Q: What does MACE-MPA-0 (machine-learned potential) give for lanthanum bismuth sulfide (La6BiS12) (R-3)?
A: The formation energy is -1.7 eV per atom.

Task: estimate the DFT-PBEsol result for K4SeTe (R-3m).
Answer: formation energy -1.0 eV per atom

Task: estimate the PET-OMAD-S (machine-learned potential) result for W3MoRu2 intermetallic (Cmmm).
Answer: formation energy 0.2 eV per atom

Task: estimate the DFT-HSE06 result for Nb2CN (Cmc2_1) (remark: doubtful: it includes the strain energy of another functional's geometry).
Answer: formation energy -0.8 eV per atom

Q: What does SCAN give for zirconium sulfide (ZrS2) (Fd-3m) (remark: doubtful: it includes the strain energy of another functional's geometry)?
A: The formation energy is -1.9 eV per atom.
Experimentally, ZrS2 (α, P-3m1) has a formation enthalpy of -577.39 kJ/mol (298 K).

Q: What does r2SCAN+D3(BJ)+SOC give for ruthenium antimonide (Ru3Sb) (P6_3/mmc)?
A: The formation energy is 0.2 eV per atom.

Q: What does PET-OMAD-S (machine-learned potential) give for HgAg2SiS4 (I-42m)?
A: The formation energy is -0.4 eV per atom.

Task: estimate the DFT-HSE06 result for thallium potassium gallium fluoride (Tl2KGaF6) (Fm-3m).
Answer: formation energy -2.5 eV per atom

Task: estimate the DFT-PBEsol result for ZnGa2GeN4 (Pmm2).
Answer: formation energy -0.4 eV per atom

Q: What does r2SCAN+D3(BJ) give for Hf2TeSeS8 (P-1)?
A: The formation energy is -0.9 eV per atom.

Q: What does DFT (LDA) give for PtNiCoAl3 (P4mm)?
A: The formation energy is -0.8 eV per atom.

Task: estimate the DFT-PBEsol result for Si3GeSn2 (P3m1).
Answer: formation energy 0.1 eV per atom